crystal  space group  system  theory  remark  result  measured
triclinic Ag3Br2Cl2  P-1  -  MACE-MPA-0 (machine-learned potential)  -  formation energy per atom -0.50 eV atom⁻¹  -
In8PAs3Sb4  Pmm2  Cd substituting for In (site 5 of 8), 12.5% Cd  LDA  -  calculated HOMO-LUMO gap 0.000 eV  -
La5Pt2  C2/c  (001) surface, 7.2 Å film  r2SCAN  -  density of electronic states g(E) within roughly 0.2 eV on either side of the Fermi level 1.118 states/eV per atom  -
tetragonal Ba4BiSe2  I41/amd  point defect P_Se, 1 in 8  vdW-DF2  -  density of electronic states g(E) within roughly 0.4 eV on either side of the Fermi level 0.635 states/eV per atom  -
tetragonal ordered Cd0.8Zn0.2S  I-4  -  PBEsol  doubtful  static dielectric constant ε0 9.8  -
Mn2Pt5Zn  -  (100)-oriented film, about 8 Å thick ({110} on the underlying cubic axes), with Cr for the outermost Mn  r2SCAN  -  density of electronic states g(E) within roughly 0.2 eV on either side of the Fermi level 0.785 states/eV per atom; spin polarization ratio near the Fermi energy 24.05 %; largest single-site spin moment (m_max) 4.135 μB  -
PbTiO3  C2/m  (010) surface, 3.8 Å film  LDA  -  valence band maximum below the vacuum level 5.79 eV  PbTiO3 (P4mm): ionisation energy 6.9 eV (valence band maximum relative to vacuum)
orthorhombic Ru3CoNi2Al6  Amm2  neutral point defect V_Ru (next to 8 Al, 1 Ni and 5 Ru), 24-atom cell, from the pure elements  MS0  doubtful: it includes the strain energy of another functional's geometry  formation enthalpy 1.84 eV  -
monoclinic calcium tungsten oxide  P2/c  (010) facet, 11.5 Å film  HSE06  -  electron affinity χ 2.89 eV  -
Fr2LiYAt6  Fm-3m  -  HSE06  -  calculated widest band gap in the vicinity of the Fermi level 3.523 eV; calculated HOMO-LUMO gap 3.523 eV  -
monoclinic NiCuAl2  Cm  neutral point defect Ni_Al (next to 9 Al and 3 Ni), 36-atom cell, from the pure elements  SOGGA  doubtful: it includes the strain energy of another functional's geometry  formation enthalpy -0.35 eV  -
Na2Ba2UO2S4  P-1  -  HSE06  -  calculated widest band gap in the vicinity of the Fermi level 2.592 eV; calculated HOMO-LUMO gap 2.592 eV  -
HfTa2SnSe8  P2/m  sheet, 1 layer  HSE06+D3(BJ)  -  calculated band gap Eg 0.00 eV  -
tetragonal NbPd  P4/mmm  (110) facet, 11.8 Å film  r2SCAN  -  density of electronic states g(E) within roughly 0.2 eV on either side of the Fermi level 0.851 states/eV per atom  -
YPt2Sn  P63/mmc  (10-10) surface, 3.9 Å film  HSE06  doubtful: it includes the strain energy of another functional's geometry  γ_surf 1.80 J/m^2  -
orthorhombic ordered Sn0.25Si0.75  Imm2  (010) facet, 6.6 Å film, hydrogen-capped  r²SCAN+rVV10  -  valence band maximum below the vacuum level 4.58 eV  -